## Mo2 Nb3 W2 (Fmm2), (001) plane strained biaxially by +2.25%
PET-OMat-S (machine-learned potential) results
volume: 17 Å3/atom